Simulation summary

Nb6CN5 (space group P2/m)
functional: PET-OMat-S (machine-learned potential)
ΔHf: -0.87 eV atom⁻¹

Pt6GeSb (space group I4mm)
functional: DFT (r2SCAN)
remark: doubtful: it includes the strain energy of another functional's geometry
ΔHf: -0.17 eV atom⁻¹

W3MoSe8 (space group Pmm2)
functional: PBE+D3(BJ)
ΔHf: -0.59 eV atom⁻¹

FeGa4 (space group Im-3m)
functional: DFT-PBEsol
remark: doubtful
ΔHf: -0.16 eV atom⁻¹

MnPtGeSi (space group P21)
functional: DFT-PBEsol
ΔHf: -0.35 eV atom⁻¹

Ba3In2O5F2 (space group I4/mmm)
functional: LAK
ΔHf: -2.89 eV atom⁻¹

Pb2TiReO6 (space group Fm-3m)
functional: MACE-MPA-0 (machine-learned potential)
ΔHf: -1.88 eV atom⁻¹

cubic antiperovskite Ca3GeO (space group Pm-3m)
functional: DFT (LDA)
ΔHf: -1.72 eV atom⁻¹

ZnScAlO4 (space group Imma)
functional: DFT (LDA)
remark: doubtful: it includes the strain energy of another functional's geometry
ΔHf: -3.06 eV atom⁻¹

MgZn4O5 (space group I-4m2)
functional: MACE-MPA-0 (machine-learned potential)
ΔHf: -1.81 eV atom⁻¹

zeta′-Au5Sn
functional: DFT (LDA)
ΔHf: -0.06 eV atom⁻¹
measured: formation enthalpy -34.8 kJ/mol (ζ′, hcp)

In2GaAlO6 (space group Cm)
functional: MACE-MPA-0 (machine-learned potential)
ΔHf: -2.04 eV atom⁻¹

Na2SbNbO6 (space group R-3)
functional: DFT-PBEsol
ΔHf: -2.14 eV atom⁻¹

HgPbSTe (space group R3m)
functional: DFT-PBE
ΔHf: -0.27 eV atom⁻¹

NaAg2AsS4 (space group I-42m)
functional: SevenNet-l3i5 (machine-learned potential)
ΔHf: -0.32 eV atom⁻¹

MnO2 (space group Fm-3m)
functional: DFT-PBEsol
ΔHf: -1.40 eV atom⁻¹
measured: MnO2 (phase not stated): formation enthalpy -124.5 kcal/mol (298 K, crystalline)